| Formula | Space group | Theory | Conduction-band effective mass along the bc-plane normal [m₀] | Electron m* (∥ c) [m₀] | Electron effective mass along [010] [m₀] |
|---|---|---|---|---|---|
| Y2SiO5 | P21/c | r2SCAN | 1.4 | 2.1 | 2.4 |